First-principles data

Formula & Symmetry & Case & Functional & Remark & Ballistic conductance normalised by that of the bare film for the same transport direction \\
\hline
P1 Ta1 & I4$_1$md & freestanding (001) thin film (t = 1.14 nm), 8 atomic layers thick, inequivalent surfaces, Ta-terminated top covered by an ordered hydrogen overlayer at 9 atoms nm⁻², T = 300 K, current ∥ the less conductive in-plane ⟨100⟩ axis & PBEsol on rescaled r2SCAN geometries & not checked against measurements; for the clean film: functionals differ widely on its moments & 0.725 \\